Computed values

[DD-RSH-CAM] cubic SrTiO3, Rh-on-Ti substitution: shortest Rh–O separation, defect charge 0 = 1.95 angstrom, off-center distance of the Rh dopant, charge state 0 = 0.00 angstrom, shortest Rh–O separation, defect charge -1 = 2.02 angstrom, off-center distance of the Rh dopant, charge state -1 = 0.00 angstrom
[DFT-r2SCAN] YAG (Y3Al5O12) (Ia-3d), Rh on Y's site: shortest Rh–O separation, defect charge 0 = 2.11 angstrom, off-center distance of the Rh dopant, charge state 0 = 0.26 angstrom, shortest Rh–O separation, defect charge -2 = 2.07 angstrom, off-center distance of the Rh dopant, charge state -2 = 1.01 angstrom
[DFT-HSE06] LiNbO3-type LiTaO3, Rh-on-Ta substitution (remark: this charge state isn't settled): shortest Rh–O separation, defect charge 0 = 1.81 angstrom, off-center distance of the Rh dopant, charge state 0 = 0.05 angstrom, shortest Rh–O separation, defect charge -1 = 1.93 angstrom, off-center distance of the Rh dopant, charge state -1 = 0.08 angstrom, shortest Rh–O separation, defect charge -2 = 2.01 angstrom, off-center distance of the Rh dopant, charge state -2 = 0.11 angstrom